Calculations on Pt2PdV (space group P4/mmm) with DFT-r2SCAN yield an imaginary part of the dielectric constant due to interband transitions at 0.5 eV of 63, an imaginary part of the dielectric constant due to interband transitions at 0.75 eV of 46, an imaginary part of the dielectric constant due to interband transitions at 1 eV of 35, an imaginary part of the dielectric constant due to interband transitions at 1.25 eV of 34, an imaginary part of the dielectric constant due to interband transitions at 1.5 eV of 39 and an imaginary part of the dielectric constant due to interband transitions at 2 eV of 43.
With DFT-r2SCAN, we obtain for Zn2Au3Ag2 (space group Immm) an imaginary part of the dielectric constant due to interband transitions at 3 eV of 7.5 and an imaginary part of the dielectric constant due to interband transitions at 5 eV of 4.0.
Calculations on AgPd6As (space group C2/m) with DFT-r2SCAN yield an imaginary part of the dielectric constant due to interband transitions at 3 eV of 10 and an imaginary part of the dielectric constant due to interband transitions at 5 eV of 5.8.
Calculations on ZnCu2CoSc4 (space group R-3m) with DFT-r2SCAN yield an imaginary part of the dielectric constant due to interband transitions at 0.5 eV of 99, an imaginary part of the dielectric constant due to interband transitions at 0.75 eV of 40, an imaginary part of the dielectric constant due to interband transitions at 1 eV of 22, an imaginary part of the dielectric constant due to interband transitions at 1.25 eV of 10, an imaginary part of the dielectric constant due to interband transitions at 1.5 eV of 9.6 and an imaginary part of the dielectric constant due to interband transitions at 2 eV of 11.